With r2SCAN, we obtain for interstitial Ag at the 90° Shockley partial in Si in Fd-3m (Burgers vector 1/6⟨112⟩, line along ⟨110⟩, glide plane (111), core structure: glide set, with the double-period reconstruction, one defect per 15.4 Å of line) a distance from Ag to its nearest atom (at the core, charge +1) of 2.50 Å, a Löwdin charge of Ag (at the core, charge +1) of 0.78 e, a distance of its best site from the core's centre (charge +1) of 1.5 Å and an excess Voronoi volume of its best site in the clean core (charge +1) of 1.7 %.